Calculated properties

β-Si3N4 (space group P63/m), Al on Si's site next to interstitial O, in its lowest form at each charge; HSE06 (remark: not checked against measurements); relaxation volume in charge state +1 with the Fermi level at the valence band maximum: 7.5 Å3; relaxation volume for q = +1, E_F at the CBM: 9.7 Å3
otherwise H-terminated Si(001)-(2×1) with nonrebonded SB steps, reaction CH3* + H* → CH4(g) (recombinative desorption) at two neighbouring atoms of a step's edge (Si-CH3 and Si-H), A = 4.73 nm² per surface cell; HSE06-D3(BJ)//r2SCAN+rVV10 (remark: not checked against measurements; a state with two lone dangling bonds may have a lower, spin-polarized form; its electronic state is in doubt); reaction energy to the separated products: 1.99 eV; energy change of reaction up to the adsorbed products: 1.81 eV; desorption energy E_des (gaseous product): 0.18 eV
monoclinic hafnium oxide (space group P2₁/c), Irᵢ, spin state with total moment 1 μB for defect charge 0 and 0 μB for defect charge -1, metastable form of the defect at charge -1; r²SCAN (remark: one charge is never the lowest (negative U); the host also self-traps holes; such barriers missed their lab check, and real ones can be far lower); hole capture barrier from Marcus theory (initial charge state -1): 0.69 eV
zinc-blende ZnSe (space group F-43m), interstitial B, with the pure elements as reservoirs; r2SCAN with HSE06 band edges (remark: a lower state may be missing; not checked against measurements); formation energy with the Fermi level at midgap: 4.06 eV; energetically most favorable charge state, Fermi level halfway between VBM and CBM: 1 e
Hf₀.₅Zr₀.₅O₂ in the polar orthorhombic Pca2_1 phase, film constrained in plane to the (111) net of the polar phase, biaxially strained by -1%, own lowest-energy orientation, alloy modeled by one Hf₁₆Zr₁₆O₆₄ SQS; HSE06 on r2SCAN+rVV10 geometries (remark: not checked against measurements); offset of the highest occupied level from that of the polar Pca2_1 film, aligned at the anions: 0.00 eV; conduction-band offset relative to the polar Pca21 film (anion-aligned): 0.00 eV
clean tungsten (110) surface, MoCl5 adsorbed on a full inhibitor layer of ethanethiol (bound by EtSH → C2H5S* + ½ H2; 6.1 per nm²), less one molecule per cell,, A = 1.48 nm² per cell; transition-state theory on r2SCAN+rVV10 (remark: not checked against measurements; the inhibitors move aside, over an unknown barrier; with estimated vibrations); activation energy for molecular desorption from the Arrhenius equation at 400 °C: 4.29 eV; log10(ν_des / s⁻¹) for desorption of the intact molecule at 400 °C: 18.7; decadic logarithm of the molecular desorption rate constant in s⁻¹ at 250 °C: -22.6; decadic logarithm of the molecular desorption rate constant in s⁻¹ at 400 °C: -13.4; decadic logarithm of the molecular desorption rate constant in s⁻¹ at 550 °C: -7.6
TiBr₄* + SiI₃* -> TiBr₃* + SiBrI₃* on Si-terminated C54-TiSi₂ (111); r2SCAN+rVV10//rev-vdW-DF2 (remark: the same calculation in rev-vdW-DF2 missed its lab check; further bonds break past the saddle; the top lies below the separated reactants or products); activation energy E_a (reference: reactants adsorbed separately): 0.75 eV
(010)-oriented YF₃ surface, reaction Y* + 3 F* → Y vacancy + YF3(g) at a top Y atom (originally bonded to 8 F), surface area of 1.66 nm² per cell; rev-vdW-DF2//r2SCAN+rVV10 (remark: not checked against measurements); energy change on desorption of the etch product: 5.60 eV
amorphous InGaZnO4 of low density (5.53 g/cm³), O atom (neighbours Ga at 1.86 Å (which has 4 O), Zn at 1.96 Å (4 O), Zn at 2.00 Å (4 O), Zn at 2.24 Å (4 O); 2.81 Å from the defect) at interstitial H (charge -1; as H on metal; nearest metals Zn at 1.6 Å, Ga at 2.0 Å, Zn at 3.0 Å, Zn at 3.1 Å and In at 3.2 Å); r2SCAN ΔSCF (remark: not checked against measurements; a learned potential made the glass; usually not the lowest form at this charge; without the cell's charged background, about 0.2 eV higher per unit of positive charge); O 1s BE shift vs. mean O BE of the defect-free film: 0.19 eV
isolated neutral Sc–Sb atom pair, lowest-energy spin-unrestricted solution found; scalar-relativistic ωB97M-V (remark: unlike r2SCAN's); number of spin-up minus spin-down electrons with the atoms 1.5 Å apart: 0.00
•C≡Si3 defect near the SiO₂/4H-SiC(11̄00) interface, 1.4 Å into the 4H-SiC from interface 2; HISS (remark: one site in one model; one charge is only metastable; the same calculation in HSE06 failed its lab check); +1/0 trap level above the valence band edge of 4H-SiC: -0.13 eV
a-InGaZnO (In:Ga:Zn = 2:1:2), O atom (bonded to 1 In, 1 Ga and 1 Zn at 1.90 to 2.08 Å), quenched, defect-free, sample ID 1; r2SCAN with semicore states (remark: such values missed their lab check; a learned potential made the glass); ¹⁷O C_Q: 3.15 MHz
CrB-type calcium monosilicide, r²SCAN meta-GGA geometry, axes labelled b, a, c from longest to shortest; HSE06; Sharvin conductance per unit area through the (001) plane: 0.278 ×10¹⁵ S/m²; Sharvin conductance per unit area through the (100) plane: 0.222 ×10¹⁵ S/m²; Sharvin conductance per unit area through the (010) plane: 0.155 ×10¹⁵ S/m²; Sharvin conductance per unit area through the (110) plane: 0.221 ×10¹⁵ S/m²; Sharvin conductance per unit area through the (101) plane: 0.262 ×10¹⁵ S/m²; Sharvin conductance per unit area through the (011) plane: 0.267 ×10¹⁵ S/m²
In₂O₃ with an amorphous structure, O atom (bonded to 3 In at 2.05 to 2.09 Å), quenched, defect-free, sample ID 1; r²SCAN (remark: such values missed their lab check; a learned potential made the glass); ¹⁷O C_Q: 5.22 MHz; quadrupolar asymmetry: 0.25
amorphous Al₂O₃ with 7.2 OH/nm², functionalized by O-H* + MoOCl₄ → O-MoOCl₃* + HCl, reaction MoOCl3* + H2 → MoHCl3(OH)*, A = 1.11 nm² per cell; rev-vdW-DF2//r2SCAN+rVV10 (remark: not checked against measurements; one patch of a glass that a learned potential made; the slab has a lower form); activation barrier from the adsorbed state: 1.92 eV; saddle-point energy relative to the isolated reactants: 1.82 eV; ΔE_r for forming the adsorbed products from the non-interacting reactants, with the surface annealed: 0.43 eV
gas-phase dissociative electron attachment e⁻ + AcOnBu → CH3CH2CH2CHOC(O)CH3 + H⁻, parent molecule: butyl acetate; ωB97M-V//ωB97X-D3(BJ) (remark: not checked against measurements); thermochemical onset at 0 K: 3.37 eV
the gas-phase dissociative electron attachment e⁻ + LaCl2 → LaCl⁻ + Cl; ωB97M-V//ωB97X-D3(BJ) (remark: not checked against measurements); thermochemical onset at 0 K: 4.29 eV
a 6-atom W cluster on monolayer 1T-PtSe2; r2SCAN+rVV10 (remark: this method missed its lab check; reactions weren't searched for, so a lower one may exist); ΔE (surface-bond-breaking vs lowest-energy intact configuration): -10.30 eV
Mo(110)-(2×1) with 0.5 ML of O in threefold hollow sites, C atom (bonded to 2 H and 2 C) of intact adsorbed EtCOOH, adsorption density 0.89 nm⁻²; RPBE ΔSCF on r2SCAN+rVV10 geometries (remark: not checked against measurements); core-level C 1s binding-energy shift (relative to C bonded to 2 H and 2 C in gaseous EtCOOH, after adding the adsorbate-free surface's work function): -0.63 eV
gas-phase reaction WO(OH)4 → WO(OH)3 + OH; r2SCAN-D4//PBE0-D3(BJ) (remark: not checked against measurements); bond dissociation enthalpy, ΔH_298: 404.3 kJ mol⁻¹
gaseous SiBr2; PBE0-D3(BJ); r(Si-Br) between the central atom and the ligand: 2.246 Å; partial charge on the central Si from IAO population analysis: 0.45 e; Bader charge of the central Si atom: 1.34 e
Nb adatom on freestanding h-BN monolayer with a one-ring, six-atom pore, 6 rim atoms each bonded to one H, at its adsorption site; r2SCAN+rVV10 (remark: this method missed its lab check); distance from the sheet's mid-plane: 0.20 Å
dissociative attachment process e + SiBr₂I₂ → Br + SiBrI₂⁻ in the gas phase; ωB97M-V//ωB97X-D3(BJ) (remark: not checked against measurements); thermochemical onset at 0 K: 0.31 eV
Ge (germanium), (Al_{Ge} + N_{Ge}) complex, at the experimental lattice parameters, charge state -2; r²SCAN (remark: such values missed their lab check; one k-point can split like atoms by about 0.3 eV); initial-state Ge 2p core-level binding-energy shift relative to the perfect crystal, averaged over 2 atoms 4.0 Å from the defect center: -0.23 eV; average initial-state Ge 2p core-level shift (CLS, binding-energy scale) from pristine bulk for 2 atoms in the shell 4.6 Å from the defect center, lower in value of the shell's 2 environments: -0.65 eV; average initial-state Ge 2p core-level shift (CLS, binding-energy scale) from pristine bulk for 2 atoms in the shell 4.6 Å from the defect center, higher in value of the shell's 2 environments: -0.51 eV; initial-state Ge 2p core-level binding-energy shift relative to the perfect crystal, averaged over 2 atoms 4.7 Å from the defect center: -0.22 eV
the reaction CH3N(C)CH3* → N(CH3)2* + C* on Al/Ni-terminated NiAl(110); harmonic transition-state theory on r2SCAN+rVV10//rev-vdW-DF2 (remark: the same calculation in rev-vdW-DF2 missed its lab check on barriers); log10(k_f/s⁻¹) at 200 °C: 1.6; log10(k_f/s⁻¹) at 300 °C: 3.4; log10(k_f/s⁻¹) at 400 °C: 4.6; base-10 logarithm of the per-site reverse rate constant in s⁻¹ at 300 °C and unit coverages: 6.4
gaseous Ir(O)H, name: hydridooxoiridium; ωB97M-V//ωB97X-D3(BJ); contribution of iridium 5d atomic orbitals to the molecular orbital that loses an electron on vertical ionization: 69 %; contribution of iridium 6s atomic orbitals to the molecular orbital that loses an electron on vertical ionization: 25 %; root-mean-square radius of the orbital emptied on vertical ionisation: 1.3 Å
densified a-SiO₂, one NO molecule, at the top of the barrier for crossing a ring of 9 Si and 9 O at one periodic cell's bottleneck, centred 2.04 Å from the nearest atom of the undisturbed structure, closest gas–glass contact N–O 2.23 Å; r2SCAN+rVV10 (remark: the glass is a bond-switching model; the search can miss sites where the gas takes an electron or reacts); highest harmonic vibrational wavenumber of the guest in the rigid glass: 1920 cm⁻¹; 2nd highest harmonic frequency of the guest (host atoms fixed): 340 cm⁻¹; 3rd highest harmonic normal-mode frequency of the gas species with the glass network fixed: 330 cm⁻¹; 4th highest harmonic vibrational wavenumber of the guest in the rigid glass: 210 cm⁻¹; 5th highest harmonic vibrational wavenumber of the guest in the rigid glass: 130 cm⁻¹
Ti(NH2)CpCl2 adsorbed on N/Ti-terminated TiN(100); rev-vdW-DF2 (remark: this method missed its lab check); formation energy E_f with respect to solid titanium and gaseous CH₄, HCl, NH₃ and H₂: -0.77 eV
CF₂CO adsorbed on the Ru(0001) surface; optB88-vdW//rev-vdW-DF2 (remark: the same calculation in rev-vdW-DF2 missed its lab check); ΔE_ads (negative for stable adsorption): -3.22 eV; E_form using H₂O, CH₄, HF and H₂ gases as references: 3.34 eV
Li2Pt (space group P6/mmm); r2SCAN (VASP) (remark: not checked against measurements; the lattice has imaginary phonons at 295 K in one or more functionals); total Fermi surface area, summed over both spins: 22.9 Å⁻²; ⟨v_F⟩: 9.68 ×10⁵ m/s; electronic density of states at the Fermi energy, N(E_F): 0.217 states/(eV atom)
the reaction SiHN(C(CH3)(NCH3))(CH3)* → Me-amd* + SiH* on Ru/Si-terminated CsCl-type RuSi(110), Me-amd: N,N'-dimethylacetamidinate; harmonic transition-state theory on r2SCAN+rVV10//rev-vdW-DF2 (remark: the same calculation in rev-vdW-DF2 missed its lab check on barriers); log10(k_f/s⁻¹) at 200 °C: 7.6; log10(k_f/s⁻¹) at 300 °C: 8.4; log10(k_f/s⁻¹) at 400 °C: 9.0; base-10 logarithm of the per-site reverse rate constant in s⁻¹ at 300 °C and unit coverages: 9.6
gas-phase ligand exchange Cu(acac)2 + BH3 → CuH(acac) + BH2OC(CH3)(CHC(CH3)(O)), acac: acetylacetonate; r2SCAN-D4//ωB97X-D3(BJ) (remark: not checked against measurements); ΔH_rxn at 298 K: -25.5 kJ mol⁻¹